Simulation summary

Task: estimate the DFT (LDA) result for VSn (space group P213).
Answer: calculated energy band gap 0.0 eV

Q: What does DFT (r2SCAN) give for monoclinic Hg4SSe2Te (space group C2)?
A: The calculated energy band gap is 0.0 eV.

Task: estimate the WC result for tetragonal Ni2PtCu5 (space group I4/mmm).
Answer: calculated energy band gap 0.0 eV

Q: What does hybrid DFT (HSE06) give for monoclinic ZnCa2Sb2 (space group C2/m)?
A: The calculated energy band gap is 0.2 eV.

Task: estimate the hybrid DFT (HSE06) result for trigonal Ga6NP5 (space group P3m1) ((0001) biaxial strain, ε∥ = +1%, ε⊥ = 0).
Answer: calculated energy band gap 0.4 eV

Q: What does hybrid DFT (HSE06) give for orthorhombic CuUKTe3 (space group Cmcm) (remark: doubtful)?
A: The calculated energy band gap is 1.5 eV.

Q: What does DFT-PBEsol give for trigonal Cu2NaKTeSe (space group P-3m1)?
A: The calculated energy band gap is 0.0 eV.

Task: estimate the PBEsol+DMFT result for tetragonal PdNbTa (space group P4/nmm).
Answer: calculated energy band gap 0.0 eV

Q: What does GW (G0W0@HSE06) give for Ag2CdGeS3Te (space group Cm)?
A: The calculated energy band gap is 1.4 eV.

Q: What does hybrid DFT (HSE06) give for TaMoN2 (space group Pmm2) (Pmm2 order with 33% unlike pairs)?
A: The calculated energy band gap is 0.0 eV.

Q: What does DFT-PBEsol give for TiO2 (space group Fd-3m)?
A: The calculated energy band gap is 3.3 eV.
When TiO2 (phase not stated) is measured, the band gap is 3.0 eV (298 K).

Q: What does HSE12s give for sulvanite-type copper vanadium selenide (relaxed from Cmm2)?
A: The calculated energy band gap is 1.8 eV.

Task: estimate the HSE12s+SOC result for monoclinic Pb2AgLiS3 (space group Cm) (lattice fixed to that of NaLiPb2S3).
Answer: calculated energy band gap 1.2 eV

Q: What does TPSS give for MnPd5Si (space group P4/mmm) (+3.6% biaxial strain in the (001) plane, other dimensions held)?
A: The calculated energy band gap is 0.0 eV.

Task: estimate the DFT-PBEsol result for tetragonal Pt5Rh (space group P4/mmm) ((001) biaxial strain, ε∥ = +4.5%, ε⊥ = 0).
Answer: calculated energy band gap 0.0 eV

Task: estimate the DFT-PBEsol result for trigonal Ga2Ni2LaMg (space group P-3m1).
Answer: calculated energy band gap 0.0 eV